First-principles data

An O atom (bonded to 4 In; 3.41 Å from the defect) at interstitial H (charge -1; as a hydroxyl; nearest metals In at 2.6 Å, In at 2.7 Å, In at 2.7 Å, In at 3.2 Å and In at 3.2 Å) in In2O3 in the amorphous phase was studied in LAK on r2SCAN geometries (remark: such values missed their lab check; a learned potential made the glass; it may ionize in a larger cell; metals trap two of the electrons, and in HSE06 such forms are almost never as stable as charge +1; includes a lasting rearrangement of the glass; the sign means little, as η is near 1), where its NQCC C_Q for ¹⁷O equals -1.72 MHz.
Within HSE06 on r2SCAN+rVV10 geometries, Zn/Nb co-substituted wurtzite GaN with cation-site fractions of 33.3% Zn and 16.7% Nb (zero external stress, single Ga24Zn16Nb8N48 SQS cell, lowest-lying free (unconstrained) switching path found, 48-f.u. cell) (remark: not checked against measurements) is found to have a transition-state energy for polarization switching, relative to the initial polar state of 46.8 meV per formula unit.
Within PBEsol on rescaled r2SCAN geometries, a pair of C atoms occupying interstitial sites in hexagonal elemental ruthenium (Ru) (P6_3/mmc) (pair at 2.75 Å in a cell of 96 lattice sites, bridged by 2 host atoms, 6 Ru in the first shell of each C) (remark: not checked against measurements; may not be converged with the cell's size) is found to have an E_bind (> 0 attractive, < 0 repulsive) of -0.324 eV.
The reaction Te (adatom) + As (top layer) → Te (top layer) + As (adatom) (an adatom's exchange into the top layer) on clean (110) face of InAs (A = 1.57 nm² per surface cell) was studied in transition-state theory on RPBE//r2SCAN+rVV10 (remark: not checked against measurements; a lower path may exist), where its log₁₀ of the first-order rate constant for barrier crossing at 400 °C, in s⁻¹ equals 4.4, its log₁₀ of the first-order rate constant for barrier crossing at 550 °C, in s⁻¹ equals 5.8 and its log₁₀ of the first-order rate constant for barrier crossing at 700 °C, in s⁻¹ equals 6.9.
Within rev-vdW-DF2, Ag_Pt in Pt(111) (site depth 2.3 Å) (remark: this method missed its lab check on pure metals) is found to have an energy to replace one platinum atom with silver using the elemental solids as reservoirs of -0.03 eV and a segregation energy E_seg with respect to the same type of site at a depth of 4.6 Å (negative if this site is favoured) of -0.15 eV.
The reaction AsH3 → AsH2* + H* (opening one of the surface's Si-Ge bonds) on Si0.5Ge0.5(100)-(2×1):H (1 H per dimer atom) (A = 1.22 nm², P = 10 Pa) was studied in transition-state theory on r2SCAN+rVV10 (remark: this method missed its lab check on sticking probabilities; one random arrangement of the alloy), where its log10 of the site-normalized net reaction rate in s⁻¹ at 150 °C, with competing channels neglected equals -18.7, its log10 of the site-normalized net reaction rate in s⁻¹ at 250 °C, with competing channels neglected equals -14.9, its log10 of the site-normalized net reaction rate in s⁻¹ at 350 °C, with competing channels neglected equals -12.3 and its log10 of the site-normalized net reaction rate in s⁻¹ at 450 °C, with competing channels neglected equals -10.4.
Within r2SCAN-D4/SMD//B3LYP-D4, Si–Si bond rupture in aqueous medium with HF as the etching species (silicon represented by the cluster SiH2(OH)–SiF3) (3 additional explicit water molecules, 1 M etchant, associative mechanism) (remark: this method missed its lab check) is found to have a Gibbs energy ΔG of the post-reactive complex relative to the reactants at infinite separation (25 °C) of -103.6 kJ/mol.
Mg/Zr co-substituted wurtzite AlN with cation-site fractions of 8.33% Mg and 8.33% Zr ((0001) film, biaxial strain ε = +2%, one quasi-random cation arrangement in an Al40Mg4Zr4N48 cell) was studied in DFT-PBEsol (remark: the same calculation in r2SCAN+rVV10 missed its lab check), where its kt2 (electromechanical coupling) equals 21.1 %.
Within r2SCAN ΔSCF on HSE06 geometries, an Al atom (bonded to 3 O at 1.82 to 1.98 Å and 2 N at 1.82 to 2.10 Å; 0.5 Å into the amorphous Si3N4 from the interface) in a stack of amorphous Al2O3 film on amorphous Si3N4 (remark: atoms' shifts narrowly missed their lab check; one small model of the interface; the frozen core made Al's shifts 12% off in test molecules; the band offset between the layers probably has the wrong sign) is found to have an Al 2p core-electron binding energy shift (ΔCEBE), with the a-Al2O3 interior average set to zero of -0.15 eV.
the reaction AlH(CH3)2Cl* + TaCl4* → Al(CH3)2Cl* + TaHCl4* on Al-terminated Al3Ta(110) was studied in harmonic transition-state theory on r2SCAN+rVV10//rev-vdW-DF2 (remark: the same calculation in rev-vdW-DF2 missed its lab check on barriers; the program warned about an electronic state; the barrier may be too low, as DFT didn't follow the whole path; a much lower path may exist), where its log₁₀(k_1/s⁻¹), forward step, per site with θ = 1 for each adsorbed reactant, T = 200 °C equals -5.3, its log₁₀(k_1/s⁻¹), forward step, per site with θ = 1 for each adsorbed reactant, T = 300 °C equals -2.3 and its log₁₀(k_1/s⁻¹), forward step, per site with θ = 1 for each adsorbed reactant, T = 400 °C equals -0.2.
Within r2SCAN-D4//ωB97X-D3(BJ), the gas-phase ion-pair formation e⁻ + CoCp(CO)(NH3) → Co(CO)(NH3)⁺ + Cp⁻ + e⁻ (remark: not checked against measurements; a ground state's spin is unsure) is found to have a thermochemical reaction threshold ΔE(0 K) of 7.27 eV.
A surface Mo atom (bonded to 10 Mo, and to 2 C of the adsorbate; 0.2 Å above the adsorbate-free surface's top heavy atom; one of 2 alike) beside intact adsorbed tricarbonyl(1,3-cyclohexadiene)ruthenium on adsorbate-free Mo (110) facet (adsorbed at a surface density of 0.89 × 10¹⁴ per cm²) was studied in PBEsol ΔSCF on r2SCAN+rVV10 geometries (remark: its lab check passed, but had no case like this), where its Mo 3d5/2 BE (vs. E_F, one-point calibration to experiment) equals 227.88 eV and its Mo 3d5/2 BE shift from the substrate signal equals -0.01 eV.